Calculated properties

## Si monomer on Cu(110)
r²SCAN+rVV10 results
d(ad–Cu), shortest, most stable site: 2.34 Å
perpendicular height over the clean surface's highest atom, in the most favorable site: 1.04 Å
Bader charge at the lowest-energy site: 0.11 e
absolute value of the Hirshfeld-projected spin moment on the adatom, most stable site: 0.00 μ_B